Computed values

sodium yttrium oxide [C2/c], neutral missing Y atom (v_{Y}) (site 1 of 2), 32-site supercell by PBEsol -> calculated widest band gap in the vicinity of the Fermi level 4.314 eV, calculated HOMO-LUMO gap 0.000 eV